Calculated properties

Sc on Hf's site next to Si on Hf's site in monoclinic HfO2 (P21/c) was studied in PBE0, where its acceptor ionization energy (0/-1) equals 1.44 eV and its (-1/-2) CTL above the VBM equals 5.21 eV.
Within DFT-HSE06, the S$_{N}$–S$_{N}$ pair in cubic boron nitride is found to have a metastable (+2/+1) CTL above the VBM of 5.18 eV, a metastable (+2/+1) CTL below the CBM of 0.61 eV, a metastable (+1/0) CTL above the VBM of 5.10 eV and a metastable donor ionization energy (+1/0) of 0.69 eV.
A (100) slab of Ru$_3$Si (P4/mmm, No. 123) (terminated by half a plane of Ru over RuSi) was studied in DFT-r2SCAN, where its average surface stress (f$_{xx}$ + f$_{yy}$)/2 (positive in tension) equals 2.4 N/m.
Ni on Zr's site in monoclinic ZrO2 (P21/c) was studied in r2SCAN with HSE06 band edges, where its zero-phonon line energy E$_{ZPL}$ for capture of an electron by the defect with charge -1 equals 3.33 eV, its lattice relaxation energy for electron capture by the -1 charge state equals 1.02 eV, its average phonon energy ⟨ħω⟩ for electron trapping at a defect of charge -1 equals 69 meV, its Huang–Rhys factor (lower bound) for electron capture in the -1 charge state equals 14.7, its classical barrier for nonradiative electron capture in the -1 charge state equals 1.32 eV and its peak photon energy emitted if electron capture by the -1 charge state is radiative equals 2.31 eV.
Within DFT-HSE06, migration of the aluminum interstitial in zinc-blende gallium arsenide (1+ charge state) is found to have an activation energy for 3D migration of 1.45 eV.
Within DFT-r2SCAN, Mg and Sr on each other's sites in SrMgSn (Pnma) (charge: 0) is found to have an antisite pair formation energy (nearby sites) of 1.73 eV.
A (010) slab of AuLiS (Fddd, No. 70) (terminated by S over half a plane of Li and 2 Au, from the bulk band edges) was studied in DFT-r2SCAN, where its EA equals 3.8 eV.
Within DFT-r2SCAN, a (001) slab of AlMg$_2$CuSe$_4$ (I-42m, No. 121) (terminated by half a plane of Mg over 2 Se, from the bulk band edges) is found to have an EA of 4.5 eV.
Within r2SCAN with HSE06 band edges, Ag on Cd's site in AgCd2GaS4 (Pmn21) is found to have a number of unpaired electrons in the 0 charge state of 1 and a number of unpaired electrons in the -1 charge state of 0.00.
The (10-1) surface of SrVF6 (P-1) (ending in F over F and F) was studied in r2SCAN+U, where its calculated E$_g$(surface) equals 1.36 eV.
Within DFT-r2SCAN, the (111) surface of CaCu3O4 (Pm-3n) (ending in half a plane of Ca over Cu3O4) is found to have a local magnetic moment of the topmost Cu atoms of 0.41 Bohr magnetons.
Within DFT-r2SCAN, BaAl$_2$O$_7$B$_2$ (R32, No. 155) is found to have a volume of 15 Å^3/atom.